DFT results

Calculations on the band of the O-H stretch of hydrogen-bonded OH bonded to Si (one mode per cell) at the reacting site before the step Hf-O-H* + Hf(NMe2)4 → Hf-O-Hf(NMe2)3* + HNMe2 (earlier: HfCl4 binds at O-H and loses Cl as HCl, then H2O replaces the grafted group's Cl with OH, releasing HCl (three times)) on α-cristobalite SiO2(101) slab bearing 4.9 single silanols (≡Si-OH) per square nanometer of surface (1.6 nm² per periodic cell) with r2SCAN+rVV10 yield an avg. bond length (stretching bonds) of 0.982 angstrom, a longitudinal interatomic force constant (Cartesian IFC) of the bond of 39.9 eV/Å² and a H···O hydrogen bond distance of 1.77 angstrom.